Simulation summary

1. zinc-blende AlAs [F-43m], Fe on Al's site, neutral, 5 unpaired electrons: DFT (r2SCAN) distance from Fe to As (the 4 nearest As) 2.44 Å, stretching force constant between Fe and As (the 4 nearest As) 5.3 eV/Å²